Computed values

[rev-vdW-DF2] the reaction Ta(CH3CH(CH2)CH3)I4* → TaI4* + CH3CH(CH2)CH3* on Al-terminated Al3Ta(110): Ta-C distance in the transition state (breaking bond) = 3.27 Å, magnitude of the transition state's imaginary frequency (rigid slab) = 46 cm-1, net Bader charge on the adsorbate in the transition state = -2.19 e, zero-point correction to the forward barrier = -0.01 eV
[rev-vdW-DF2] the reaction Ta(N(CH3)2)* + H* → Ta* + HN(CH3)2* on N-terminated ε-TaN(10-11) (remark: the saddle is only one stage's, and another may be higher; DFT didn't follow the whole path): Ta-C distance in the transition state (breaking bond) = 3.10 Å, N-H distance in the transition state (forming bond) = 1.03 Å, magnitude of the transition state's imaginary frequency (rigid slab) = 99 cm-1, net Bader charge on the adsorbate in the transition state = 0.73 e, zero-point correction to the forward barrier = 0.10 eV